DFT results

PBEsol run on ZnCN2 (space group I-42d), Ga on the Zn site, 1 in every 12 substituted finished: total spin magnetic moment of the cell = 1 μ_B, maximum local spin moment = 0.178 μ_B
r2SCAN+D3(BJ) run on TiMo3Se6Te2 (space group Imm2), Br on the Se site (next to 3 Mo), 1 in every 12 substituted finished: unit-cell parameter a = 3.389 Å, length of lattice vector b = 26.13 Å, unit-cell parameter c = 5.917 Å, average of the 3 shortest interatomic distances from the doping site = 2.585 Å, relative variation of the volume per atom = -0.886 %
r2SCAN run on Nb2GaC MAX phase, Se on the C site, 1 in every 8 substituted finished: unit-cell parameter a = 3.190 Å, unit-cell parameter c = 13.59 Å, average of the 6 shortest interatomic distances from the doping site = 2.427 Å, relative variation of the volume per atom = 3.633 %
PBEsol run on Co2CuAl3 (space group P4/mmm), (101) surface, 8.1 Å film finished: E_vac − EF = 4.31 eV
EV93 run on (10-10) Sc2CoAl3 surface (space group P6_3/mmc), 9.1 Å slab finished: DOS near EF (about ±0.2 eV) = 0.687 states/eV per atom
SevenNet-l3i5 (machine-learned potential) run on BaY2SeS2 (space group C2/m) finished: Voigt–Reuss–Hill shear modulus = 31.21 GPa, isotropic Young's modulus in the Voigt–Reuss–Hill (VRH) scheme = 80.66 GPa, highest Γ-point phonon frequency of the simulation cell = 268.0 cm^-1, enthalpy of mixing ΔH_mix from the P-3m1 end members BaY2S3 and BaY2Se3 = -7.426 meV atom⁻¹, ν_VRH = 0.292, polycrystalline longitudinal sound velocity = 4.620 km/s
PBEsol run on ZrCuAl (space group Imma) finished: DOS near EF (about ±0.4 eV) = 0.950 states/eV per atom
r2SCAN run on NbWPd2Si2 (space group P2_1/m), Pt on the Pd site (site 1 of 2), 1 in every 8 substituted finished: unit-cell parameter a = 6.402 Å, length of lattice vector b = 3.716 Å, unit-cell parameter c = 7.452 Å, average of the 4 shortest interatomic distances from the doping site = 2.421 Å, relative variation of the volume per atom = 0.258 %